a-In–Ga–Zn–O with cation ratio In:Ga:Zn = 5:1:6, In atom (neighbours O at 2.08, 2.10, 2.18 and 2.35 Å; H at 1.78 Å; nearest metal Zn at 3.07 Å; 1.78 Å from the defect) at an O vacancy holding one H (charge 0; as H on metal; the missing O was bonded to 2 In and 2 Zn; nearest metals In at 2.0 Å, Zn at 2.0 Å, In at 2.2 Å, Zn at 2.7 Å and Ga at 3.6 Å)
functional: LAK on r2SCAN geometries
remark: a learned potential made the glass; this form is never the stable one in HSE06
s-channel spin population in the atom's projector augmented-wave sphere: -0.005 electrons
l = 1 projected spin population in the atom's PAW augmentation sphere: 0.003 electrons
on-site d spin population (PAW sphere): 0.008 electrons